Computed values

At the r2SCAN level, Rh3Te2 (space group Ibam) shows a mean Bader charge (Rh) of -0.20 e and a mean Bader charge (Te) of 0.30 e. At the r2SCAN level, CuPd3Fe2 (space group P4/mmm) shows a mean Bader charge (Fe) of 0.62 e, a mean Bader charge (Pd) of -0.48 e and a mean Bader charge (Cu) of 0.20 e. According to r2SCAN, Al6CuCo5 (space group Cmmm) has a mean Bader charge (Co) of -2.03 e, a mean Bader charge (Cu) of -1.43 e and a mean Bader charge (Al) of 1.93 e. According to r²SCAN+rVV10, ZnSb2O3Br2 (space group P-1) has a mean Bader charge (Zn) of 1.29 e, a mean Bader charge (Sb) of 1.89 e, a mean Bader charge (O) of -1.29 e and a mean Bader charge (Br) of -0.60 e. At the r2SCAN level, scheelite-type MoEuO4 shows a mean Bader charge (Eu) of 1.83 e, a mean Bader charge (Mo) of 2.68 e and a mean Bader charge (O) of -1.13 e. At the r2SCAN level, ULi2NaS4 (space group I-4m2) shows a mean Bader charge (Na) of 0.85 e, a mean Bader charge (Li) of 0.91 e, a mean Bader charge (U) of 2.18 e and a mean Bader charge (S) of -1.21 e. According to r²SCAN+rVV10, C11H15N5O2 (space group P-1) has a mean Bader charge (C) of 0.64 e, a mean Bader charge (H) of 0.14 e, a mean Bader charge (O) of -1.26 e and a mean Bader charge (N) of -1.32 e. According to r²SCAN+rVV10, K5SiP3 (space group Pnma) has a mean Bader charge (K) of 0.75 e, a mean Bader charge (Si) of 1.70 e and a mean Bader charge (P) of -1.82 e. At the r²SCAN+rVV10 level, SbTe3 (space group Pmmm) shows a mean Bader charge (Sb) of 0.27 e and a mean Bader charge (Te) of -0.09 e. At the r2SCAN level, Pt12PdHf3 (space group P4/mmm) shows a mean Bader charge (Hf) of 2.00 e, a mean Bader charge (Pd) of 0.12 e and a mean Bader charge (Pt) of -0.51 e. According to r2SCAN, Sn3AgY (space group Pbcm) has a mean Bader charge (Y) of 1.54 e, a mean Bader charge (Ag) of -0.39 e and a mean Bader charge (Sn) of -0.38 e. At the r2SCAN level, W4Ti (space group C2/m) shows a mean Bader charge (Ti) of 1.21 e and a mean Bader charge (W) of -0.30 e. According to r2SCAN, LaTeO3Cl (space group Pnma) has a mean Bader charge (La) of 2.25 e, a mean Bader charge (Te) of 2.36 e, a mean Bader charge (Cl) of -0.78 e and a mean Bader charge (O) of -1.28 e. According to r2SCAN, RhScLaSi2 (space group I-4m2) has a mean Bader charge (La) of 1.46 e, a mean Bader charge (Sc) of 1.51 e, a mean Bader charge (Rh) of -1.10 e and a mean Bader charge (Si) of -0.94 e. At the r2SCAN level, Sn2Ga3CoY3 (space group P-62m) shows a mean Bader charge (Y) of 1.58 e, a mean Bader charge (Co) of -0.82 e, a mean Bader charge (Ga) of -0.35 e and a mean Bader charge (Sn) of -1.42 e. At the r2SCAN level, Pd12In3Ga (space group P4/mmm) shows a mean Bader charge (Pd) of -0.27 e, a mean Bader charge (In) of 0.85 e and a mean Bader charge (Ga) of 0.69 e. According to r2SCAN, Cu3AsSeS3 (space group Cm) has a mean Bader charge (Cu) of 0.54 e, a mean Bader charge (As) of 0.88 e, a mean Bader charge (Se) of -0.47 e and a mean Bader charge (S) of -0.68 e. According to r²SCAN+U, CrGaIn2O6 (space group R3) has a mean Bader charge (In) of 1.96 e, a mean Bader charge (Ga) of 2.00 e, a mean Bader charge (Cr) of 1.88 e and a mean Bader charge (O) of -1.30 e. According to r²SCAN+rVV10, Tm2Te5 (space group Cmcm) has a mean Bader charge (Tm) of 1.76 e and a mean Bader charge (Te) of -0.70 e. According to r2SCAN, BaPtV2O8 (space group P-3) has a mean Bader charge (Ba) of 1.69 e, a mean Bader charge (Pt) of 1.82 e, a mean Bader charge (V) of 2.24 e and a mean Bader charge (O) of -1.00 e. According to r2SCAN, La2ZnIn2 (space group C2/m) has a mean Bader charge (La) of 1.29 e, a mean Bader charge (Zn) of -0.54 e and a mean Bader charge (In) of -1.02 e. According to r²SCAN+rVV10, MnBeTlTe3 (space group Cmcm) has a mean Bader charge (Tl) of 0.50 e, a mean Bader charge (Be) of 1.54 e, a mean Bader charge (Mn) of 0.98 e and a mean Bader charge (Te) of -1.01 e. At the r²SCAN+rVV10 level, Au3CsS2 (space group P-3m1) shows a mean Bader charge (Cs) of 0.83 e, a mean Bader charge (Au) of 0.04 e and a mean Bader charge (S) of -0.47 e. According to r2SCAN, InLa3 (space group I4/mmm) has a mean Bader charge (La) of 0.53 e and a mean Bader charge (In) of -1.60 e.